SnCaS₂ in P4/nmm (initial space group P21/m) was studied in vdW-DF-cx, where its shear modulus (Hill average) equals 33.06 GPa, its Young's modulus (Hill average) equals 83.32 GPa, its elastic constant C11 equals 107.3 GPa, its elastic constant C12 equals 52.76 GPa and its elastic constant C13 equals 16.48 GPa.

Within r²SCAN, ZrSi₃C₄ in Amm2 (constrained to the TiSi₃C₄ lattice) is found to have a shear modulus (Hill average) of 88.05 GPa, a Young's modulus (Hill average) of 236.2 GPa, a Poisson's ratio (Hill average) of 0.341, a longitudinal speed of sound in a polycrystal of 9.316 km/s and a transverse speed of sound in a polycrystal of 4.575 km/s.

ordered BeGeP₁.₅Sb₀.₅ in C2 was studied in PBEsol, where its shear modulus (Hill average) equals 56.35 GPa, its Young's modulus (Hill average) equals 136.7 GPa, its Poisson's ratio (Hill average) equals 0.213, its longitudinal speed of sound in a polycrystal equals 6.114 km/s and its transverse speed of sound in a polycrystal equals 3.691 km/s.

Within SevenNet-l3i5 (machine-learned potential), ordered FeAl₁.₅Ga₀.₅ in Fd3̄m is found to have a shear modulus (Hill average) of 47.94 GPa, a Young's modulus (Hill average) of 126.9 GPa, an elastic constant C11 of 202.3 GPa, an elastic constant C12 of 78.89 GPa, an elastic constant C44 of 40.48 GPa and a Poisson's ratio (Hill average) of 0.324.

Within PET-MAD-S 1.6 (machine-learned potential), CaLiSeF in P4/nmm is found to have a shear modulus (Hill average) of 29.77 GPa, a Young's modulus (Hill average) of 74.86 GPa, an elastic constant C11 of 105.8 GPa, an elastic constant C12 of 19.25 GPa, an elastic constant C13 of 31.99 GPa and an elastic constant C33 of 85.01 GPa.

Co4ZnAl3 in P4/mmm (on the lattice of Co4ZnGa3) was studied in PET-OMat-S (machine-learned potential), where its shear modulus (Hill average) equals 96.21 GPa, its Young's modulus (Hill average) equals 238.6 GPa, its elastic constant C11 equals 238.4 GPa, its elastic constant C12 equals 111.8 GPa, its elastic constant C13 equals 108.7 GPa and its elastic constant C33 equals 242.5 GPa.

Within PET-MAD-S 1.6 (machine-learned potential), Mo4Ru5Ag in C2/m is found to have a shear modulus (Hill average) of 106.2 GPa, a Young's modulus (Hill average) of 277.1 GPa, a Poisson's ratio (Hill average) of 0.305, a longitudinal speed of sound in a polycrystal of 5.788 km/s, a transverse speed of sound in a polycrystal of 3.066 km/s and an elastic Debye temperature of 416.9 K.

Within MACE-MPA-0 (machine-learned potential), MgZn3Hg2S6 in P1 is found to have a shear modulus (Hill average) of 22.36 GPa, a Young's modulus (Hill average) of 59.76 GPa, a Poisson's ratio (Hill average) of 0.336, a longitudinal speed of sound in a polycrystal of 4.277 km/s, a transverse speed of sound in a polycrystal of 2.124 km/s and an elastic Debye temperature of 250.5 K.